Calculations on the gas-phase reaction Cr(CO)5(SMe2) → Cr(CO)5 + Me2S with a collision-limit estimate on PBE0-D3(BJ) (remark: not checked against measurements) yield an upper-limit estimate of log10(k∞ / s⁻¹) at T = 200 °C of 2.9, an upper-limit estimate of log10(k∞ / s⁻¹) at T = 300 °C of 5.7 and an upper-limit estimate of log10(k∞ / s⁻¹) at T = 400 °C of 7.6.

With a collision-limit estimate on CCSD(T)//PBE0-D3(BJ), we obtain for the gas-phase reaction Si(NMe2)3(OCH2CF3) → Si(NMe2)3 + OCH2CF3 (remark: not checked against measurements) an upper-limit estimate of log10(k∞ / s⁻¹) at T = 200 °C of -36.9, an upper-limit estimate of log10(k∞ / s⁻¹) at T = 300 °C of -26.7 and an upper-limit estimate of log10(k∞ / s⁻¹) at T = 400 °C of -19.6.

Calculations on the gas-phase reaction Y(tBu)Cl2 → YCl2 + tBu with a collision-limit estimate on ωB97M-V//PBE0-D3(BJ) (remark: not checked against measurements) yield an upper-limit estimate of log10(k∞ / s⁻¹) at T = 200 °C of -8.2, an upper-limit estimate of log10(k∞ / s⁻¹) at T = 300 °C of -3.4 and an upper-limit estimate of log10(k∞ / s⁻¹) at T = 400 °C of 0.0.

With a collision-limit estimate on PBE0-D3(BJ), we obtain for the gas-phase reaction MoOF3 → MoOF2 + F (remark: not checked against measurements) an upper-limit estimate of log10(k∞ / s⁻¹) at T = 200 °C of -32.3, an upper-limit estimate of log10(k∞ / s⁻¹) at T = 300 °C of -23.8 and an upper-limit estimate of log10(k∞ / s⁻¹) at T = 400 °C of -17.7.

Calculations on the gas-phase reaction Pt(CO)3(PEt3) → Pt(CO)2(PEt3) + CO with a collision-limit estimate on ωB97M-V//PBE0-D3(BJ) (remark: not checked against measurements) yield an upper-limit estimate of log10(k∞ / s⁻¹) at T = 200 °C of 11.9.

Calculations on the gas-phase reaction Ag(Me-amd) → Ag + Me-amd (Me-amd: N,N'-dimethylacetamidinato) with a collision-limit estimate on PBE0-D3(BJ) (remark: not checked against measurements) yield an upper-limit estimate of log10(k∞ / s⁻¹) at T = 200 °C of -2.6, an upper-limit estimate of log10(k∞ / s⁻¹) at T = 300 °C of 0.7 and an upper-limit estimate of log10(k∞ / s⁻¹) at T = 400 °C of 3.0.

Calculations on the gas-phase reaction MoCl4(PMe3)2 → MoCl3(PMe3)2 + Cl with a collision-limit estimate on PBE0-D3(BJ) (remark: not checked against measurements) yield an upper-limit estimate of log10(k∞ / s⁻¹) at T = 200 °C of -17.6, an upper-limit estimate of log10(k∞ / s⁻¹) at T = 300 °C of -11.6 and an upper-limit estimate of log10(k∞ / s⁻¹) at T = 400 °C of -7.4.

With a collision-limit estimate on PBE0-D3(BJ), we obtain for the gas-phase reaction [Sc(iBu)3]2 → 2 Sc(iBu)3 (remark: not checked against measurements) an upper-limit estimate of log10(k∞ / s⁻¹) at T = 200 °C of 0.1, an upper-limit estimate of log10(k∞ / s⁻¹) at T = 300 °C of 3.8 and an upper-limit estimate of log10(k∞ / s⁻¹) at T = 400 °C of 6.5.

With a collision-limit estimate on PBE0-D3(BJ), we obtain for the gas-phase reaction Cu(nacnac)(NMe3) → Cu(nacnac) + NMe3 (nacnac: N,N'-dimethyl-2,4-pentanediiminato) (remark: not checked against measurements) an upper-limit estimate of log10(k∞ / s⁻¹) at T = 200 °C of 10.0, an upper-limit estimate of log10(k∞ / s⁻¹) at T = 300 °C of 11.5 and an upper-limit estimate of log10(k∞ / s⁻¹) at T = 400 °C of 12.5.

With a collision-limit estimate on ωB97M-V//PBE0-D3(BJ), we obtain for the gas-phase reaction SeH(SiH3) → SeH + SiH3 (remark: not checked against measurements) an upper-limit estimate of log10(k∞ / s⁻¹) at T = 200 °C of -17.9, an upper-limit estimate of log10(k∞ / s⁻¹) at T = 300 °C of -11.9 and an upper-limit estimate of log10(k∞ / s⁻¹) at T = 400 °C of -7.6.

Calculations on the gas-phase reaction GeCl4 → GeCl3 + Cl with a collision-limit estimate on ωB97M(2)//PBE0-D3(BJ) (remark: not checked against measurements) yield an upper-limit estimate of log10(k∞ / s⁻¹) at T = 200 °C of -23.5, an upper-limit estimate of log10(k∞ / s⁻¹) at T = 300 °C of -16.3 and an upper-limit estimate of log10(k∞ / s⁻¹) at T = 400 °C of -11.3.

Calculations on the gas-phase reaction Rh(thd)(CO)2 → Rh(thd)(CO) + CO (thd: 2,2,6,6-tetramethyl-3,5-heptanedionato) with a collision-limit estimate on r2SCAN-D4//PBE0-D3(BJ) (remark: not checked against measurements) yield an upper-limit estimate of log10(k∞ / s⁻¹) at T = 200 °C of -8.1, an upper-limit estimate of log10(k∞ / s⁻¹) at T = 300 °C of -3.5 and an upper-limit estimate of log10(k∞ / s⁻¹) at T = 400 °C of -0.3.

Calculations on the gas-phase reaction SnMe(OMe)3 → Sn(OMe)3 + Me with a collision-limit estimate on r2SCAN-D4//PBE0-D3(BJ) (remark: not checked against measurements) yield an upper-limit estimate of log10(k∞ / s⁻¹) at T = 200 °C of -8.5, an upper-limit estimate of log10(k∞ / s⁻¹) at T = 300 °C of -3.8 and an upper-limit estimate of log10(k∞ / s⁻¹) at T = 400 °C of -0.5.

Calculations on the gas-phase reaction [In(SiH3)3]2 → 2 In(SiH3)3 with a collision-limit estimate on CCSD(T)//PBE0-D3(BJ) (remark: not checked against measurements; at the collision or kT/h limit) yield an upper-limit estimate of log10(k∞ / s⁻¹) at T = 400 °C of 13.1.

Calculations on the gas-phase reaction V(OSiMe3)4 → V(OSiMe3)3 + OSiMe3 with a collision-limit estimate on PBE0-D3(BJ) (remark: not checked against measurements) yield an upper-limit estimate of log10(k∞ / s⁻¹) at T = 200 °C of -22.1, an upper-limit estimate of log10(k∞ / s⁻¹) at T = 300 °C of -14.5 and an upper-limit estimate of log10(k∞ / s⁻¹) at T = 400 °C of -9.1.

Calculations on the gas-phase reaction TiCp2Cl2 → TiCp2Cl + Cl with a collision-limit estimate on CCSD(T)//PBE0-D3(BJ) (remark: not checked against measurements) yield an upper-limit estimate of log10(k∞ / s⁻¹) at T = 200 °C of -17.5, an upper-limit estimate of log10(k∞ / s⁻¹) at T = 300 °C of -11.4 and an upper-limit estimate of log10(k∞ / s⁻¹) at T = 400 °C of -7.1.

With a collision-limit estimate on CCSD(T)//PBE0-D3(BJ), we obtain for the gas-phase reaction [ZnMeI]2 → 2 ZnMeI (remark: not checked against measurements) an upper-limit estimate of log10(k∞ / s⁻¹) at T = 200 °C of 10.1, an upper-limit estimate of log10(k∞ / s⁻¹) at T = 300 °C of 11.2 and an upper-limit estimate of log10(k∞ / s⁻¹) at T = 400 °C of 12.0.

Calculations on the gas-phase reaction BHEt2 → BHEt + Et with a collision-limit estimate on r2SCAN-D4//PBE0-D3(BJ) (remark: not checked against measurements) yield an upper-limit estimate of log10(k∞ / s⁻¹) at T = 200 °C of -22.6, an upper-limit estimate of log10(k∞ / s⁻¹) at T = 300 °C of -15.2 and an upper-limit estimate of log10(k∞ / s⁻¹) at T = 400 °C of -9.9.

With a collision-limit estimate on ωB97M(2)//PBE0-D3(BJ), we obtain for the gas-phase reaction Cu(hfac)(PF3) → Cu(hfac) + PF3 (hfac: hexafluoroacetylacetonato) (remark: not checked against measurements) an upper-limit estimate of log10(k∞ / s⁻¹) at T = 200 °C of 0.8, an upper-limit estimate of log10(k∞ / s⁻¹) at T = 300 °C of 3.9 and an upper-limit estimate of log10(k∞ / s⁻¹) at T = 400 °C of 6.0.

Calculations on the gas-phase reaction GaMe2(NH2) → GaMe2 + NH2 with a collision-limit estimate on PBE0-D3(BJ) (remark: not checked against measurements) yield an upper-limit estimate of log10(k∞ / s⁻¹) at T = 200 °C of -23.5, an upper-limit estimate of log10(k∞ / s⁻¹) at T = 300 °C of -16.3 and an upper-limit estimate of log10(k∞ / s⁻¹) at T = 400 °C of -11.2.

Calculations on the gas-phase reaction Zr(NHtBu)(NMe2)3 → Zr(NMe2)3 + NHtBu with a collision-limit estimate on PBE0-D3(BJ) (remark: not checked against measurements) yield an upper-limit estimate of log10(k∞ / s⁻¹) at T = 200 °C of -22.5, an upper-limit estimate of log10(k∞ / s⁻¹) at T = 300 °C of -15.0 and an upper-limit estimate of log10(k∞ / s⁻¹) at T = 400 °C of -9.8.

With a collision-limit estimate on PBE0-D3(BJ), we obtain for the gas-phase reaction Ti(MeCp)Et3 → Ti(MeCp)Et2 + Et (remark: not checked against measurements) an upper-limit estimate of log10(k∞ / s⁻¹) at T = 200 °C of -2.9, an upper-limit estimate of log10(k∞ / s⁻¹) at T = 300 °C of 1.0 and an upper-limit estimate of log10(k∞ / s⁻¹) at T = 400 °C of 3.7.

With a collision-limit estimate on CCSD(T)//PBE0-D3(BJ), we obtain for the gas-phase reaction TiF → Ti + F (remark: not checked against measurements; a ground state's spin is unsure) an upper-limit estimate of log10(k∞ / s⁻¹) at T = 200 °C of -45.3, an upper-limit estimate of log10(k∞ / s⁻¹) at T = 300 °C of -34.7 and an upper-limit estimate of log10(k∞ / s⁻¹) at T = 400 °C of -27.3.

Calculations on the gas-phase reaction Zr(NMe2)3(hmds) → Zr(NMe2)3 + hmds (hmds: bis(trimethylsilyl)amido) with a collision-limit estimate on ωB97M-V//PBE0-D3(BJ) (remark: not checked against measurements) yield an upper-limit estimate of log10(k∞ / s⁻¹) at T = 200 °C of -30.2, an upper-limit estimate of log10(k∞ / s⁻¹) at T = 300 °C of -21.2 and an upper-limit estimate of log10(k∞ / s⁻¹) at T = 400 °C of -14.9.

With a collision-limit estimate on r2SCAN-D4//PBE0-D3(BJ), we obtain for the gas-phase reaction In(guan)3 → In(guan)2 + guan (guan: N,N'-diisopropyl-2-dimethylamidoguanidinato) (remark: not checked against measurements) an upper-limit estimate of log10(k∞ / s⁻¹) at T = 200 °C of -9.9, an upper-limit estimate of log10(k∞ / s⁻¹) at T = 300 °C of -4.2 and an upper-limit estimate of log10(k∞ / s⁻¹) at T = 400 °C of -0.2.

With a collision-limit estimate on CCSD(T)//PBE0-D3(BJ), we obtain for the gas-phase reaction Cu(acac)(PEt3) → Cu(acac) + PEt3 (acac: acetylacetonato) (remark: not checked against measurements) an upper-limit estimate of log10(k∞ / s⁻¹) at T = 200 °C of -2.4, an upper-limit estimate of log10(k∞ / s⁻¹) at T = 300 °C of 1.3 and an upper-limit estimate of log10(k∞ / s⁻¹) at T = 400 °C of 3.9.

With a collision-limit estimate on ωB97M(2)//PBE0-D3(BJ), we obtain for the gas-phase reaction [Zr(NHMe)4]2 → 2 Zr(NHMe)4 (remark: not checked against measurements) an upper-limit estimate of log10(k∞ / s⁻¹) at T = 200 °C of 3.6, an upper-limit estimate of log10(k∞ / s⁻¹) at T = 300 °C of 6.8 and an upper-limit estimate of log10(k∞ / s⁻¹) at T = 400 °C of 9.0.

With a collision-limit estimate on CCSD(T)//PBE0-D3(BJ), we obtain for the gas-phase reaction PtF2 → PtF + F (remark: not checked against measurements; spin-orbit coupling is treated only roughly) an upper-limit estimate of log10(k∞ / s⁻¹) at T = 200 °C of -30.4, an upper-limit estimate of log10(k∞ / s⁻¹) at T = 300 °C of -22.1 and an upper-limit estimate of log10(k∞ / s⁻¹) at T = 400 °C of -16.3.

Calculations on the gas-phase reaction InMe2Et → InMe2 + Et with a collision-limit estimate on ωB97M-V//PBE0-D3(BJ) (remark: not checked against measurements) yield an upper-limit estimate of log10(k∞ / s⁻¹) at T = 200 °C of -8.3, an upper-limit estimate of log10(k∞ / s⁻¹) at T = 300 °C of -3.6 and an upper-limit estimate of log10(k∞ / s⁻¹) at T = 400 °C of -0.2.

With a collision-limit estimate on PBE0-D3(BJ), we obtain for the gas-phase reaction [ZnCl(SH)]2 → 2 ZnCl(SH) (remark: not checked against measurements) an upper-limit estimate of log10(k∞ / s⁻¹) at T = 200 °C of 7.2, an upper-limit estimate of log10(k∞ / s⁻¹) at T = 300 °C of 9.1 and an upper-limit estimate of log10(k∞ / s⁻¹) at T = 400 °C of 10.5.

With a collision-limit estimate on r2SCAN-D4//PBE0-D3(BJ), we obtain for the gas-phase reaction [In(OiPr)3]2 → 2 In(OiPr)3 (remark: not checked against measurements) an upper-limit estimate of log10(k∞ / s⁻¹) at T = 200 °C of -4.9, an upper-limit estimate of log10(k∞ / s⁻¹) at T = 300 °C of -0.6 and an upper-limit estimate of log10(k∞ / s⁻¹) at T = 400 °C of 2.3.

Calculations on the gas-phase reaction Pd(dmae)2 → Pd(dmae) + dmae (dmae: 2-dimethylaminoethoxo) with a collision-limit estimate on CCSD(T)//PBE0-D3(BJ) (remark: not checked against measurements) yield an upper-limit estimate of log10(k∞ / s⁻¹) at T = 200 °C of -26.2, an upper-limit estimate of log10(k∞ / s⁻¹) at T = 300 °C of -17.7 and an upper-limit estimate of log10(k∞ / s⁻¹) at T = 400 °C of -11.7.